Ag4Hg2SiGeSe4Te4 (C2, #5); LDA (remark: doubtful: it includes the strain energy of another functional's geometry); enthalpy of mixing ΔH_mix from the C2 end members Ag2HgGeSe2Te2 and Ag2HgSiSe2Te2 1.036 meV atom⁻¹